Computed values

Crystal  Space group  Method  Calculated E_gap [eV]
monoclinic La2Ti2SiO9  #12  r²SCAN  3.10